Calculated properties

r2SCAN gives CrO6Zn3 (R3) a median optical transition energy E_med of 2.499 eV.
r2SCAN predicts that LiLuCl4 (I41/a) has a median optical transition energy E_med of 9.618 eV.
rev-vdW-DF2 gives O8S2Zr (C2/m) a median optical transition energy E_med of 9.920 eV.
r2SCAN+rVV10 gives BiBrSe (P3m1) a median optical transition energy E_med of 4.172 eV.